DFT results

Calculations on C2H4 on an a-SiO2 surface with an OH density of 4.1 nm⁻² (intact molecule, surface coverage 0.69 nm^-2) with r2SCAN+rVV10 (remark: this method missed its lab check; one small patch, and a learned potential made the glass; the surface is metastable, as it has a lower form; at best metastable, as a reacted form is lower in r2SCAN+rVV10) yield a binding energy to the surface (negative if bound) of -0.41 eV.